DFT results

According to DFT-PBEsol, AuNa<sub>4</sub>Pt in No. 97 has a crystallographic density D<sub>x</sub> of 5.70 g/cc and a DOS at E<sub>F</sub> of 0.30 per eV per atom.
According to r2SCAN+rVV10, CsSe<sub>3</sub>YZn in No. 63 has a crystallographic density D<sub>x</sub> of 4.89 g/cc, an energy above the convex hull of competing phases of -27 meV atom⁻¹ and a cohesive energy of 4.14 eV per atom. Experiment gives CsSe3YZn (Cmcm) a density of 4.864 g/cm³ (orthorhombic, single crystal, 153 K, X-ray density).
According to DFT-r2SCAN, L10 CoPt has a crystallographic density D<sub>x</sub> of 15.79 g/cc, an energy above the convex hull of competing phases of 3 meV atom⁻¹, a cohesive energy of 5.34 eV per atom and a DOS at E<sub>F</sub> of 0.70 per eV per atom. In experiments on CoPt (phase not stated), the density is 15.7 g/cm³ (X-ray density).
According to DFT-r2SCAN, N-Nb<sub>2</sub>O<sub>5</sub> in No. 12 has a crystallographic density D<sub>x</sub> of 4.46 g/cc, an energy above the convex hull of competing phases of -71 meV atom⁻¹ and a cohesive energy of 6.75 eV per atom. In experiments on Nb2O5 (phase not stated), the density is 4.5 g/cm³ and the cohesive energy is 6.79 eV per atom.